DFT results

crystal; symmetry; system; functional; remark; result; experimental value
ordered Cd0.75Zn0.25S0.75Te0.25; P3m1, trigonal; +3% equibiaxial strain in (0001), other strain components zero; DFT (PBEsol); without LO-TO splitting; highest-frequency Γ mode without LO–TO splitting 299 cm⁻¹; -
CuInSb; Fmmm; -; DFT (PBEsol); without LO-TO splitting; highest-frequency Γ mode without LO–TO splitting 154 cm⁻¹; -
FeVO3; R3, rhombohedral; -; DFT (PBEsol); -; mean atomic volume 9.5 Å^3/atom; -
PtSnGe; F-43m, cubic; -; r2SCAN+rVV10; -; "electronic density of states near the Fermi level (within about 0.2 eV) 0.353 states/eV per atom; avg. Fermi velocity v_F 8.255 10⁵ m/s"; -
Mo2IrNiCu2Al2; P-4m2; -; DFT (PBEsol); -; "second-order elastic constant C33 234.6 GPa; second-order elastic constant C44 102.2 GPa; ν_H 0.392; v_L (polycrystal) 5.334 km s⁻¹; polycrystalline shear wave velocity 2.244 km s⁻¹; Debye temperature from elastic constants 318.9 K"; -
Ba2Mg2Sb2O; P63/mmc; -; PET-OMat-S (machine-learned potential); -; "frequency of the lowest Γ-point optical mode (negative values denote imaginary frequencies) 36.64 cm⁻¹; lattice thermal conductivity (κ_xx + κ_yy + κ_zz)/3 at 300 K 2.549 W m-1 K-1; κ_L (⊥ c, 300 K) 2.737 W m-1 K-1; c-axis lattice thermal conductivity at 300 K 2.174 W m-1 K-1; κ_l,avg (300 K, no isotope scattering) 2.578 W m-1 K-1"; -
TlGaOs; I4mm, tetragonal; -; DFT (r2SCAN); -; mean atomic volume 17.9 Å^3/atom; -
ordered MgS0.5Te0.5; I-42d, tetragonal; at 3 GPa; r2SCAN0; -; mean atomic volume 25.9 Å^3/atom; -
Ru6HfTa; P4/mmm, tetragonal; -; PET-OMAD-S (machine-learned potential); without LO-TO splitting; highest-frequency Γ mode without LO–TO splitting 217 cm⁻¹; -
CdN6; C2; -; DFT (PBEsol); -; formation energy 0.41 eV per atom; CdN6 (Pbca): formation enthalpy 108 kcal/mol (298 K)
zinc-blende GaSb; F-43m; +4.5% shear strain between [110] and [001]; DFT (PBEsol); -; "energy relative to the unstrained structure 6.786 meV per atom; shear stress component 1.738 GPa"; -
CuC2N3; Cmcm, orthorhombic; -; rVV10; -; formation energy 0.24 eV per atom; -
Au7PdCu; P312, trigonal; -; DFT (PBEsol); -; mean atomic volume 16.2 Å^3/atom; -
KTlS3; Cmc21; -; r2SCAN+D4+SOC; -; calculated band-gap energy 0.94 eV; -
InWV2; P4/mmm, tetragonal; -; HISS; -; mean atomic volume 15.7 Å^3/atom; -
Mg2Hg2ZnTe5; R3m; -; DD-r2SCANH; -; calculated E_g (direct) 1.271 eV; -